DFT results

We ran GGA-PBEsol on CsKS2 (Imm2) (remark: doubtful: two programs disagree under PBEsol) and found that its m_h* (harmonic average over directions) is 2.279 mₑ.

When tetragonal K4TlF5 (I4, tetragonal) is calculated with LMBJ (remark: doubtful), the m_h* (harmonic average over directions) is 1.562 mₑ.

When tetragonal SnHg4Se5 (I-4, tetragonal) is calculated with AM05, the m_h* (harmonic average over directions) is 2.074 mₑ.

We ran r²SCAN on CaBi2O6 (P-31m) and found that its m_h* (harmonic average over directions) is 3.611 mₑ.